Calculated properties

Formula & Symmetry & Method & Remark & Result \\
\hline
Fr₂Tl₃InCl₆ & No. 38 & r²SCAN & doubtful: the cells may differ in a second way, such as a distortion that only some of them made, so their differences needn't come from the stated change & highest zone-centre vibration of the computed cell 160.9 cm⁻¹ \\
CaHfZrIr₂ & No. 119 & PET-OMAD-S (machine-learned potential) & - & highest zone-centre vibration of the computed cell 265.3 cm⁻¹; energy of mixing from CaHf2Ir2 and CaZr2Ir2 in the I4/mmm structure 0.661 meV/atom \\